Simulation summary

We ran HSE06 on Sm2Rh6BC in Fm-3m (remark: doubtful: it includes the strain energy of another functional's geometry) and found that its energy of mixing from SmRh3C and SmRh3B in the Pm-3m structure is -7.524 meV/atom.